Simulation summary

| Formula | Symmetry | Functional | m<sub>e</sub>* [mₑ] |
|---|---|---|---|
| LiMgTeI | R3m | mTASK | 0.41 |
| Al4AsSb3 | P-4m2 | PBEsol+D3(BJ) | 0.16 |
| K3LuBrCl5 | P1 | PBEsol | 0.44 |
| SrGeP2 | I-42d | vdW-DF-C09 | 0.38 |